ωB97M-V without VV10//ωB97X-D3(BJ) gives gaseous Rh(N2) (name: (dinitrogen)rhodium) (remark: not checked against measurements) a mean static electronic polarizability of 7.78 Å³.
LDA predicts that polar orthorhombic (Pca21) ZrO2 with Gd on 6.25% of the cation sites, Ge on 3.12% of the cation sites and compensating vacancies on 1.56% of the O sites (stress-free, one quasi-random Zr29Gd2GeO63 cell) has a mean static permittivity (at fixed strain) of 28.0, a static permittivity along the long axis a (at fixed strain) of 22.1, a static permittivity along b (at fixed strain) of 28.1 and a static permittivity along the polar axis c (at fixed strain) of 33.6.
r²SCAN+rVV10 predicts that a free-standing (110) film of 3 cation layers cut from monoclinic (P21/c) ZrO2 (bare) (remark: not checked against measurements; the k-mesh can miss a band edge) has an electron affinity (from the bulk band edge, face with the higher vacuum level) of 1.91 eV and an electron affinity (from the bulk band edge, face with the lower vacuum level) of 1.81 eV.
harmonic transition-state theory on optB88-vdW//rev-vdW-DF2 gives the bond scission of adsorbed C2H5 that gives CH3CH* and H* on molybdenum (111) (remark: the same calculation in rev-vdW-DF2 missed its lab check on barriers) a log10 of the forward rate constant in s⁻¹ (200 °C) of 6.3, a log10 of the forward rate constant in s⁻¹ (300 °C) of 7.5, a log10 of the forward rate constant in s⁻¹ (400 °C) of 8.4 and a log10 of the backward rate constant in s⁻¹ (300 °C, per site at unit coverages) of 5.8.
LAK predicts that tetragonal Nb5Cu4Si4 [I4/m] (r2SCAN-relaxed structure) has a product ρλ of resistivity and mean free path (constant mean free path, along a) of 32.0 ×10⁻¹⁶ Ω m², a product ρλ of resistivity and mean free path (constant mean free path, along c) of 23.7 ×10⁻¹⁶ Ω m² and a product ρλ of resistivity and mean free path (constant mean free path, from the conductivity's mean over directions) of 28.6 ×10⁻¹⁶ Ω m².
one-shot HSE06 on r²SCAN+rVV10 orbitals and geometries predicts that a vacuum-separated HfO2 (011) slab containing 8 cation planes and constructed from the non-centrosymmetric orthorhombic structure (space group Pca2_1) (polar c axis, 1×2 supercell, 3 F⁻ adsorbed on the positive surface and as many O replaced by F on the negative surface per 74 Å² cell) (remark: not checked against measurements; includes the effect of the field from its faces' net charge; it may have no barrier to the lower form; only metastable) has an excess energy per surface area (mean of both faces, relative to the crystal and free HF and H2O at 0 K) of 0.716 J/m² and an energy relative to the bulk monoclinic (P21/c) phase and free HF and H2O at 0 K of 279.3 meV per cation.
rev-vdW-DF2 on r²SCAN+rVV10 geometries predicts that one Cu adatom on freestanding perfect 1H-WSe2 monolayer with the in-plane lattice expanded by 4% biaxially (remark: the same calculation in r2SCAN+rVV10 missed its lab check) has a binding energy (at its deepest site, against the free atom, positive if bound) of 1.06 eV and an energy relative to the free atom (at the transition state for passing through) of -0.03 eV.
ωB97M-V//ωB97X-D3(BJ) gives gaseous PbH2 (name: lead dihydride) (remark: not checked against measurements) a vertical ionization energy of 9.00 eV, an adiabatic ionization energy (the cation is in loosely held pieces) of 6.72 eV, a vertical electron affinity of 0.94 eV, an adiabatic electron affinity of 0.98 eV and an anion vertical detachment energy of 0.98 eV.